Within PBEsol on r²SCAN geometries, Mg on Sc's site in Al3Sc in Pm-3m (remark: not checked against measurements) is found to have a Mg impurity formation energy, referenced to bulk Mg and bulk Sc of 2.27 eV. Within PBEsol on HSE06 geometries, Na incorporated on the Ga sublattice (NaGa) in monoclinic gallium(III) oxide (charge -1, spin 1/2, on the Ga site with 6 O at a mean 2.00 Å, about C1 symmetry, nucleus: Ga with 6 O at 1.94 to 2.05 Å, 2.05 Å from the atom with the most spin) is found to have a ⁶⁹Ga nuclear quadrupole coupling eQV_zz/h of 12.1 MHz and a site spin magnetisation (Voronoi-cell integration) of -0.004 electrons.